Simulation summary

We ran r2SCAN meta-GGA on Sb on Zr's site in monoclinic ZrO2 (P21/c) (charge +1) and found that its Bader charge of Zr (mean over 2 atoms 3.6 Å from the defect's centre) is 2.67 e, its Bader charge of O (mean over 2 atoms 3.6 Å from the defect's centre) is -1.30 e and its Bader charge of Zr (one atom 3.9 Å from the defect's centre) is 2.67 e.